According to r2SCAN with semicore states, an In atom (bonded to 6 O at 2.03 to 2.27 Å) in amorphous InGaZnO4 quenched at 270 K/ps (pristine structure from quench run 3) (remark: such values missed their lab check, which had only other elements; a learned potential made the glass) has a ¹¹⁵In NMR quadrupolar coupling parameter C_Q of 241 MHz.